Computed values

With PBE+D3(BJ), we obtain for W3MoSe5Te3 [Pm] (+5.4% shear strain between [010] and [001]) a mean distance to the nearest neighbour of 2.576 Å, a shortest distance from Te to its first shell of neighbours of 2.695 Å and a longest distance from Te to its first shell of neighbours of 2.713 Å.
With DFT-PBEsol, we obtain for ordered Na0.5Li0.5NbO3 [R3, rhombohedral] (+2% equibiaxial strain in (0001), other strain components zero) a mean distance to the nearest neighbour of 1.964 Å, a shortest distance from Na to its first shell of neighbours of 2.378 Å and a longest distance from Na to its first shell of neighbours of 2.530 Å.
With DFT-PBE, we obtain for titanium mononitride (TiN) [Fm-3m, cubic] (in the ZrN lattice) a mean distance to the nearest neighbour of 2.298 Å and a mean distance from the Ti site to its 6 nearest neighbours of 2.298 Å.
Calculations on ordered Sn0.25Si0.75 [Pmma, orthorhombic] (uniaxially strained by +4.5% along [010], zero transverse strain) with DFT-PBE yield a mean distance to the nearest neighbour of 2.465 Å, a shortest distance from Si to its first shell of neighbours of 2.412 Å and a longest distance from Si to its first shell of neighbours of 2.625 Å.
With DFT-PBE, we obtain for a 2D sheet of Mg2SnBr6 (biaxial in-plane strain ε = +1.5%) a mean distance to the nearest neighbour of 2.744 Å, a height between the outermost atoms of 3.198 Å, a shortest distance from Br to its first shell of neighbours of 2.691 Å and a longest distance from Br to its first shell of neighbours of 3.037 Å.
Calculations on CaCuOSe [Pmmm, orthorhombic] (in the CaCuOS lattice) with DFT-PBEsol yield a mean distance to the nearest neighbour of 2.228 Å and a mean distance from the Se site to its 2 nearest neighbours of 2.198 Å.
Calculations on LaBiGa2S6 [P4/mmm, tetragonal] (in the LaYGa2S6 lattice) with DFT-PBEsol yield a mean distance to the nearest neighbour of 2.528 Å and a mean distance from the Bi site to its 12 nearest neighbours of 3.295 Å.
Calculations on ordered Cd0.25Zn0.75Se0.75Te0.25 [Pmm2, orthorhombic] (under +1.8% shear between [010] and [100]) with DFT-PBE yield a mean distance to the nearest neighbour of 2.548 Å, a shortest distance from Se to its first shell of neighbours of 2.507 Å and a longest distance from Se to its first shell of neighbours of 2.672 Å.